Compound; Symmetry; System; Theory; Result
AlZnCuBa; R3m, No. 160; -; HSE06; calculated band gap 0.0 eV
LiBGeS4; I-4, No. 82; -; HSE06; calculated band gap 3.8 eV
PbMgP2; I-42d, No. 122; uniaxial ε_[001] = +2.4%, ε⊥ = 0; GAM; calculated lowest direct bandgap 0.544 eV
Sc2InAgSe4; P2/m; -; PET-MAD-S 1.6 (machine-learned potential); softest optical mode frequency at q = 0 (negative if unstable) -35.43 cm-1